Relaxed structures from a DFT study of these cases:
- Mo(CO)6 adsorbed on a full inhibitor layer of N,N-dimethylaniline (bound by PhNMe2 → C8H10N* + ½ H2; 2.0 per nm²) on bare Mo(110)
- the reaction Mo(CO)6 → Mo(CO)5* + CO* at a full inhibitor layer of N,N-dimethylaniline (bound by PhNMe2 → C8H10N* + ½ H2; 2.0 per nm²) on bare Mo(110)
- Mo(CO)6 adsorbed on a full inhibitor layer of N,N-dimethylaniline (bound by PhNMe2 → C8H10N* + ½ H2; 2.0 per nm²), less one molecule per cell, on bare Mo(110)
- the reaction Mo(CO)6 → Mo(CO)5* + CO* at a full inhibitor layer of N,N-dimethylaniline (bound by PhNMe2 → C8H10N* + ½ H2; 2.0 per nm²), less one molecule per cell, on bare Mo(110)

They can include metastable forms and reference structures, such as a clean host or a free molecule. Learned potentials proposed many of the starting structures, and made any amorphous part.

A slab (C22H20Mo89N2O6), relaxed in r2SCAN+rVV10 with the first 44 atoms held:
139
Lattice="12.9631 0 0 -6.1003 11.8623 0 0 0 27.5" pbc="T T F"
Mo 6.482 0 6
Mo 9.15 0.539 6
Mo 11.819 1.078 6
Mo 1.525 1.618 6
Mo 4.194 2.157 6
Mo 6.863 2.696 6
Mo 9.532 3.235 6
Mo -0.762 3.774 6
Mo 1.906 4.314 6
Mo 4.575 4.853 6
Mo 7.244 5.392 6
Mo -3.05 5.931 6
Mo -0.381 6.47 6
Mo 2.288 7.01 6
Mo 4.957 7.549 6
Mo 7.625 8.088 6
Mo -2.669 8.627 6
Mo 0 9.166 6
Mo 2.669 9.706 6
Mo 5.338 10.245 6
Mo -4.957 10.784 6
Mo -2.288 11.323 6
Mo 0 0 8.223
Mo 2.669 0.539 8.223
Mo 5.338 1.078 8.223
Mo 8.007 1.618 8.223
Mo 10.676 2.157 8.223
Mo 0.381 2.696 8.223
Mo 3.05 3.235 8.223
Mo 5.719 3.774 8.223
Mo 8.388 4.314 8.223
Mo -1.906 4.853 8.223
Mo 0.763 5.392 8.223
Mo 3.431 5.931 8.223
Mo 6.1 6.47 8.223
Mo 8.769 7.01 8.223
Mo -1.525 7.549 8.223
Mo 1.144 8.088 8.223
Mo 3.813 8.627 8.223
Mo 6.482 9.166 8.223
Mo -3.813 9.706 8.223
Mo -1.144 10.245 8.223
Mo 1.525 10.784 8.223
Mo 4.194 11.323 8.223
Mo 4.2 2.153 10.444
Mo 6.874 2.673 10.422
Mo 9.547 3.243 10.438
Mo -0.755 3.79 10.447
Mo 1.888 4.354 10.429
Mo -0.386 6.481 10.417
Mo -0.013 9.145 10.432
Mo 2.654 9.744 10.406
Mo -4.951 10.791 10.438
Mo 0.371 11.842 10.415
Mo 9.175 0.566 10.451
Mo 11.818 1.069 10.475
Mo 1.554 1.615 10.483
Mo 4.579 4.848 10.51
Mo 7.265 5.365 10.453
Mo -3.024 5.933 10.456
Mo 2.285 7.04 10.482
Mo 4.958 7.537 10.465
Mo 7.626 8.081 10.502
Mo -2.694 8.642 10.455
Mo 5.347 10.234 10.476
Mo -2.31 11.338 10.492
Mo 7.998 1.628 12.531
Mo 1.46 10.865 12.506
Mo 5.377 1.109 12.604
Mo 8.436 4.243 12.581
Mo -1.884 4.871 12.595
Mo -1.477 7.547 12.636
Mo 1.126 8.147 12.571
Mo 6.54 9.099 12.603
Mo -6.036 11.817 12.645
Mo 2.702 0.531 12.699
Mo 10.747 2.178 12.691
Mo 0.387 2.687 12.691
Mo 2.943 3.392 12.667
Mo 5.793 3.711 12.677
Mo 0.77 5.408 12.658
Mo 3.562 6.198 12.737
Mo 6.232 6.25 12.7
Mo 8.809 6.954 12.658
Mo 3.636 8.923 12.692
Mo -3.749 9.668 12.699
Mo -1.112 10.218 12.7
Mo 4.116 11.418 12.746
C 4.943 7.69 13.59
C 4.258 2.413 13.931
C 2.374 5.032 14.116
O 4.122 1.132 14.345
O 6.06 7.799 14.298
C 9.505 5.341 14.406
O 1.242 5.349 14.69
C -2.95 7.75 14.727
C -0.639 8.606 14.666
C 4.193 10.09 14.729
C 11.174 0.546 14.831
C 0.651 0.995 14.795
H -2.462 5.122 14.828
N 9.06 6.687 14.818
C -1.541 7.486 14.835
C 12.539 0.043 14.86
C 10.891 1.954 14.93
C 0.397 2.415 14.883
C -0.962 2.863 14.857
Mo 4.369 4.421 14.921
H 8.815 4.621 14.877
H 0.403 8.409 14.95
C -3.47 9.105 14.881
C -1.117 9.968 14.881
C -2.535 10.182 14.93
N 3.979 11.515 14.922
H 5.145 9.754 15.126
H 1.618 0.67 15.169
H -1.113 3.874 15.212
H 3.385 9.547 15.22
H 1.137 3.066 15.326
H -1.158 6.585 15.295
H -4.438 9.254 15.341
H -0.469 10.709 15.334
H 6.627 10.957 15.346
H -2.863 11.13 15.331
H 8.533 1.014 15.434
H 9.985 2.303 15.404
H 2.016 11.169 15.49
C 8.903 0.029 15.712
C 6.115 3.772 15.658
H 7.336 5.995 15.772
C 4.453 6.095 16.046
C 8.153 6.681 15.98
H 7.725 7.663 16.142
O 7.072 3.349 16.163
C 3.468 3.454 16.406
O 4.493 7.022 16.728
H 9.145 0.002 16.779
H 8.708 6.359 16.865
O 2.963 2.839 17.238
